(111)-oriented CoSi<sub>2</sub> with a bare surface ending in the atomic planes Si, Co, Si, S atom (in F3S; bonded to 3 F, and to Co of the surface) of reacted SF6 (split into F3S (on Co) and 3 × F (on Si)), surface coverage 0.91 nm⁻² by r²SCAN+rVV10 (remark: other products may be lower) -> smallest bond length d(S–F) 1.57 Å, maximum bond distance r<sub>max</sub>(S–F) 1.58 Å, r(S_ads–Co_surf) 1.91 Å, perpendicular height above the outermost heavy atom of the adsorbate-free substrate 1.9 Å
Mo(110), with half a layer of O in threefold hollows (2×1), S atom (in F3S; bonded to 3 F, and to O of the surface) of reacted SF6 (split into F3S (on O) and 3 × F (on Mo)), coverage 0.89 per nm² by r²SCAN+rVV10 (remark: other products may be lower) -> smallest bond length d(S–F) 1.55 Å, maximum bond distance r<sub>max</sub>(S–F) 1.63 Å, r(S_ads–O_surf) 1.90 Å, perpendicular height above the outermost heavy atom of the adsorbate-free substrate 2.0 Å
Si(100)-(2×1):H with H–Si–Si–H dimers, S atom (in F4S, which has no bond to the surface; bonded to 4 F) of reacted SF6 (split into F4S (with no bond to the surface) and 2 × F (on Si)), surface coverage 0.85 nm⁻² by r²SCAN+rVV10 (remark: other products may be lower) -> smallest bond length d(S–F) 1.56 Å, maximum bond distance r<sub>max</sub>(S–F) 1.68 Å, perpendicular height above the outermost heavy atom of the adsorbate-free substrate 3.0 Å
(2×2)-O/Ru(0001) (0.25 ML, hcp hollow), S atom (in F3S; bonded to 3 F, and to Ru of the surface) of reacted SF4 (split into F3S (on Ru) and F (on Ru)), surface coverage 0.99 nm⁻² by r²SCAN+rVV10 (remark: other products may be lower) -> smallest bond length d(S–F) 1.58 Å, maximum bond distance r<sub>max</sub>(S–F) 1.59 Å, r(S_ads–Ru_surf) 2.02 Å, perpendicular height above the outermost heavy atom of the adsorbate-free substrate 1.1 Å
bare NiAl(110) surface, S atom (in F3S; bonded to 3 F, and to Ni of the surface) of reacted SF6 (split into F3S (on Ni) and 3 × F (on Al)), surface coverage 1.08 nm⁻² by r²SCAN+rVV10 (remark: other products may be lower) -> smallest bond length d(S–F) 1.57 Å, maximum bond distance r<sub>max</sub>(S–F) 1.58 Å, r(S_ads–Ni_surf) 1.96 Å, perpendicular height above the outermost heavy atom of the adsorbate-free substrate 2.0 Å